DFT results

When interstitial carbon near the 4H-SiC(1-100)/SiO₂ interface (0.6 Å into the amorphous SiO2 from interface 2, bonded to 1 O + 1 Si at charge +2, bonded to 3 Si at charge -2) is calculated with HSE (remark: one site in one model; shallow levels aren't counted; includes a wider rearrangement of the stack), the stable charge with the Fermi level at the VBM of 4H-SiC is 1 e and the stable charge with the Fermi level at the CBM of 4H-SiC is -1 e.